DFT results

* Br6CaCsSb (space group #149): r2SCAN me* 1.26 mₑ
* BiNSr2Zn (space group #11): SCAN+rVV10 (remark: doubtful: the gap is so narrow that the bands may be inverted) me* 0.05 mₑ
* Ga5SbAs2Se3 (space group Pmm2): HISS me* 0.12 mₑ
* Ca6S5Se (space group #12): GLLB-SC (remark: doubtful) me* 0.44 mₑ
* AsGe3P2 (space group #12), 2D sheet, layer count 1: rVV10 (remark: doubtful) me* 0.27 mₑ
* B5GaN6 (space group #189): r²SCAN+rVV10 me* 0.98 mₑ
* Al4As2B3Ga3P8 (space group #8): r2SCAN me* 0.37 mₑ
* HgO3V (space group #2): LDA (remark: doubtful) me* 1.46 mₑ
* Li2Nb2SSe3 (space group #156): r2SCAN me* 0.56 mₑ
* BaSb2O4 (space group C2/m): rev-vdW-DF2 me* 2.54 mₑ
* Mg2SeTe (space group P4/mmm): LDA me* 0.23 mₑ
* Br5Cs2IK4 (space group #65): MS-PBEl me* 0.42 mₑ
* BaEuH2Cl2 (space group Imma): PBEsol (remark: doubtful: the gap is so narrow that the bands may be inverted) me* 0.75 mₑ
* KLi2Sb (space group #59): LDA me* 0.29 mₑ
* AuCsSe2Te (space group #15): OFR2 me* 0.46 mₑ
* GeO4V (space group #109): optB88-vdW+U (remark: doubtful) me* 2.72 mₑ
* GaAlSe3 (space group C2/m), sheet, 1 layer: vdW-DF-C09 me* 0.61 mₑ
* Y2Se2Te (space group Immm): SCAN+rVV10 me* 0.40 mₑ
* Ba2Ca7Se3Te6 (space group #8): r²SCAN+D4 (remark: doubtful) me* 0.38 mₑ
* Al2Bi3Cd3GaTe3 (space group #8): HISS me* 0.03 mₑ
* HfSn2GeO8 (space group Cmmm): optB86b-vdW me* 0.28 mₑ
* HgMg2Se4Zn (space group #121): SCAN+rVV10 me* 0.14 mₑ
* F8Ge2Sn (space group #12), 2D sheet, layer count 1: HSE06 me* 0.66 mₑ
* ordered AlAs0.4Sb0.6 (space group #8): PBEsol me* 0.36 mₑ